Calculations on CsRb(SCN)2 [P1] with r²SCAN yield a calculated band gap Eg of 4.50 eV.
With DD-r2SCANH with spin-orbit coupling, we obtain for Sc3SeI7 [P3m1] a calculated band gap Eg of 2.84 eV.
Calculations on TiRa2O4 [C2/m] with HSE06 yield a calculated band gap Eg of 4.98 eV.
With HSE06, we obtain for SrSiTeO6 [P312] a calculated band gap Eg of 5.58 eV.
Calculations on BiGdLi [Pnma] with HSE06 yield a calculated band gap Eg of 0.00 eV.
With HSE06, we obtain for KPS3 [Immm] a calculated band gap Eg of 2.72 eV.
Calculations on CdF2 [P4_2/mnm] with HSE06 yield a calculated band gap Eg of 4.98 eV. When CdF2 (Fm-3m) is measured, the band gap is 8.0 eV (approximate).
Calculations on Be4MnSe5 [I-4] with r²SCAN yield a calculated band gap Eg of 2.55 eV.
Calculations on CuZnTaSe4 [I222] with vdW-DF-cx yield a calculated band gap Eg of 1.67 eV.
Calculations on CuAsF6 [R-3m] with r²SCAN yield a calculated band gap Eg of 1.11 eV.
With PBE, we obtain for KMnBr2Cl2 [R-3] a calculated band gap Eg of 1.17 eV.
Calculations on PdK2F6 [P-3m1] with HSE06 yield a calculated band gap Eg of 4.39 eV.